Computed values

1. rhombohedral Pd-Au-Sn compound PdAuSn6 [R-3, No. 148]: HSE06 E_f -0.10 eV atom⁻¹
2. monoclinic BaSrCdLaTe4 [P2/m, No. 10]: PET-OMat-S (machine-learned potential) E_f -1.31 eV atom⁻¹
3. tetragonal Sb3S2 [I4/mmm, No. 139]: HSE06 (remark: doubtful: it includes the strain energy of another functional's geometry) E_f 0.27 eV atom⁻¹
4. tetragonal Sr3HfFe2O9 (strontium hafnium iron oxide) [P4/mmm, No. 123]: LDA (remark: doubtful: it includes the strain energy of another functional's geometry) E_f -2.92 eV atom⁻¹
5. WSbBi [I4/mmm]: HSE06 (remark: doubtful: it includes the strain energy of another functional's geometry) E_f 0.23 eV atom⁻¹
6. trigonal Ga3PAs2 [P-3m1, No. 164]: HSE06 E_f -0.03 eV atom⁻¹
7. tetragonal Sr-Cd-Al compound Sr2CdAl7 [P-4m2, No. 115]: LDA (remark: doubtful: it includes the strain energy of another functional's geometry) E_f -0.26 eV atom⁻¹
8. triclinic P8Se11O [P1, No. 1]: rev-vdW-DF2 E_f -0.15 eV atom⁻¹